According to PBE, AgRuWTi in P4mm, tetragonal has an electronic density of states near the Fermi level (within about 0.2 eV) of 0.578 states/eV per atom, a mean Fermi velocity ⟨vF⟩ of 3.367 10⁵ m/s, a direction-averaged Drude plasma frequency of 3.540 eV, an intraband plasma frequency ωp (E ∥ ab) of 4.040 eV, an ωp ∥ c of 2.227 eV and a directionally averaged resistivity–mean free path product of 15.39 10⁻¹⁶ Ω m². At the HSE06@PBE level, a two-dimensional structure of Sb₂SeTe₂ (remark: doubtful) shows an electron affinity χ of 4.35 eV. According to PBE+D3(BJ), LiAsO₂ in P3m1, trigonal (in the unit cell of LiSbO₂) has an average nearest-neighbor distance of 1.975 angstrom and an average nearest-neighbor distance at the 4-coordinate As site of 2.104 angstrom. According to BLYP+D3(BJ), moschelite (HgI) in I4/mmm, tetragonal (under uniaxial strain of +1.5% in the [100] direction) (remark: doubtful: the gap is so narrow that the bands may be inverted) has a harmonic mean of the directional hole effective masses of 0.357 mₑ.